LDA predicts that MnAl6 (Cmcm) has a G-modulus of 74 GPa and a Young modulus of 183 GPa.
r2SCAN predicts that MoGdSr2O6 (P21/c) has a G-modulus of 59 GPa and a Young modulus of 155 GPa.
r2SCAN+rVV10 predicts that Y5Al3C4 (P4/mbm) has a G-modulus of 80 GPa and a Young modulus of 193 GPa.
r2SCAN+rVV10 predicts that NaTiO5As (P21/c) has a G-modulus of 51 GPa and a Young modulus of 130 GPa.
r2SCAN predicts that In4Mg7 (C2/m) has a G-modulus of 19 GPa and a Young modulus of 51 GPa.
r2SCAN predicts that Co3Fe2Ge (Immm) has a G-modulus of 106 GPa and a Young modulus of 271 GPa.
r2SCAN predicts that InNi6Te2 (I4mm) has a G-modulus of 52 GPa and a Young modulus of 137 GPa.
r2SCAN gives Mo3W4V2 (I4/mmm) a G-modulus of 108 GPa and a Young modulus of 286 GPa.